First-principles data

diamond cubic Si (Fd-3m), Bi on Si's site next to interstitial N, charge +1, spin 1/2, about Cs symmetry, nucleus: Si with 3 Si at 2.34 Å and 1 Bi at 2.71 Å, 6.0 Å from the atom with the most spin / r²SCAN on HSE06 geometries (remark: sensitive to the k-mesh; the isotropic part lacks core polarization) / ²⁹Si isotropic hf coupling (Axx + Ayy + Azz)/3: -78.5 MHz / anisotropic ²⁹Si hyperfine constant b (A∥ = a + 2b): -21.1 MHz
4H-carborundum, complex formed by an O-for-C substitution and a Ga-for-Si substitution, 4H polytype, charge 0, spin 1/2, on the hexagonal site of Si and the quasi-cubic site of C, about C1 symmetry, nucleus: Si with 4 C at 1.88 to 1.89 Å, 2.9 Å from the atom with the most spin / PBEsol on HSE06 geometries (remark: the isotropic part lacks core polarization) / ²⁹Si isotropic hf coupling (Axx + Ayy + Azz)/3: -28.3 MHz / anisotropic ²⁹Si hyperfine constant b (A∥ = a + 2b): -0.85 MHz